Simulation summary

compound & symmetry & case & theory & surface energy [J/m²] \\
\hline
TiGe$_{2}$O$_{6}$ & C2 & (001)-oriented surface & r²SCAN & 0.64 \\
W$_{7}$K$_{2}$S$_{16}$ & Pc & (100)-oriented surface & r²SCAN+rVV10 & 0.08 \\
IrSb & P6$_{3}$/mmc & (11$\bar{2}$0)-oriented surface & r²SCAN & 1.16 \\
Zn$_{3}$Hg$_{3}$Se$_{4}$S$_{2}$ & I$\bar{4}$2d & (110)-oriented surface & r²SCAN+rVV10 & 0.44 \\
Al$_{4}$Fe$_{3}$ & C2/m & (11$\bar{2}$)-oriented surface & r²SCAN & 1.92 \\
ScNb2C3 & P-3m1 & (01-12) surface & r²SCAN & 1.50 \\
TiNb15Co16Ge12Si4 & R3m & (21-31) surface, no spin & r²SCAN & 2.68 \\
GaFe$_{4}$Mn & P$\bar{1}$ & (10$\bar{2}$)-oriented surface & r²SCAN & 2.05 \\
SnCs$_{2}$Se$_{3}$ & C2/m & (010)-oriented surface & r²SCAN+rVV10 & 0.20 \\
V$_{4}$C$_{3}$S$_{2}$ & P$\bar{3}$m1 & (0001)-oriented surface & r²SCAN & 0.04 \\
Nb$_{5}$S$_{8}$ & C2/m & (20$\bar{1}$)-oriented surface & r²SCAN+rVV10 & 0.39 \\
Cu2CdGeTeS3 & Cm & (001) surface & r²SCAN & 0.32 \\